Simulation summary

SnGe3 (space group P-4m2)
functional: WC
formation energy: 0.04 eV atom⁻¹

Cr2VTi3N6 (space group C2/m, monoclinic)
functional: SevenNet-0 (machine-learned potential)
formation energy: -1.18 eV atom⁻¹

AuPtAl2Ba (space group I4mm, tetragonal)
functional: r²SCAN
formation energy: -0.83 eV atom⁻¹

NiPd2 (space group I4/mmm, tetragonal)
functional: HSE
formation energy: -0.24 eV atom⁻¹